Calculations on Fe9Si3O16 [No. 6] with r²SCAN+U yield a largest atomic magnetic moment of 3.89 μB, a magnetization of 0.00 T and an energy change from FM to the most stable non-FM ordering of -69 meV per magnetic atom.